DFT results

Task: estimate the HSE06 result for AuKS$_2$ (space group No. 127).
Answer: calculated minimum vertical gap between the valence and conduction bands 2.36 eV

Task: estimate the HSE06 result for NaYPo2 (space group P-3m1).
Answer: calculated minimum vertical gap between the valence and conduction bands 2.31 eV

Q: What does HSE06 give for CsH$_2$Rb (space group No. 225)?
A: The calculated minimum vertical gap between the valence and conduction bands is 3.89 eV.

Q: What does HSE06 give for monoclinic CrO$_4$Sr?
A: The calculated minimum vertical gap between the valence and conduction bands is 4.30 eV.

Task: estimate the r²SCAN result for Al$_6$C$_4$MgO$_4$Si (space group No. 216).
Answer: calculated minimum vertical gap between the valence and conduction bands 2.09 eV

Task: estimate the HSE06 result for AuNa$_5$O$_2$Se (space group No. 123).
Answer: calculated minimum vertical gap between the valence and conduction bands 3.02 eV

Q: What does HSE06 give for FNO$_2$Th$_2$ (space group No. 160)?
A: The calculated minimum vertical gap between the valence and conduction bands is 4.54 eV, the ρ is 9.82 g/cm³ and the decomposition energy (negative if stable) is 35 meV/atom.

Task: estimate the HSE06 result for rhombohedral perovskite AlBiO$_3$.
Answer: calculated minimum vertical gap between the valence and conduction bands 4.14 eV

Q: What does HSE06 give for Au$_2$I$_4$Mg (space group No. 88)?
A: The calculated minimum vertical gap between the valence and conduction bands is 3.02 eV.

Task: estimate the r2SCAN+rVV10 result for Cd2(PO4)(OH) (space group P-1).
Answer: calculated minimum vertical gap between the valence and conduction bands 2.95 eV

Q: What does HSE06 give for Bi$_2$CuSe$_4$Tl (space group No. 160)?
A: The calculated minimum vertical gap between the valence and conduction bands is 0.76 eV.

Task: estimate the HSE06 result for BaZnOS (space group Cmcm).
Answer: calculated minimum vertical gap between the valence and conduction bands 3.69 eV